Task: estimate the LDA result for the InBAlAs3(100) surface in Imm2 (film thickness 5.7 Å) (remark: doubtful: it includes the strain energy of another functional's geometry).
Answer: specific surface energy 0.81 J/m^2

Task: estimate the MACE-MPA-0 (machine-learned potential) result for a neutral titanium monovacancy in HfTiO4 in Pmn2_1 (supercell size: 24 atoms, reference: pure elements).
Answer: defect formation enthalpy ΔH_f 14.93 eV